First-principles data

YLiSiSe4 [#40] was studied in r2SCAN+rVV10, where its volume per atom equals 23 A^3/atom.
CeLa2O5 [#15] was studied in DFT (r2SCAN), where its volume per atom equals 17 A^3/atom.